Simulation summary

r2SCAN run on B3P2Sb [Imm2, orthorhombic], +2.4% uniaxial strain along [100] finished: calculated energy gap = 0.73 eV
HSE06 run on Al3Ni2Rh [P-3m1, trigonal] finished: calculated energy gap = 0.00 eV
rev-vdW-DF2 run on InSbSn [P3m1, trigonal], +0.75% uniaxial strain along [0001] finished: calculated energy gap = 0.00 eV
vdW-DF-cx run on Br3OW [C2/m, monoclinic], -1% uniaxial strain along [100] finished: calculated energy gap = 0.00 eV